Calculated properties

r²SCAN gives Cu2CdSnTe2Se2 (Fmm2) an energy of formation of -0.3 eV per atom.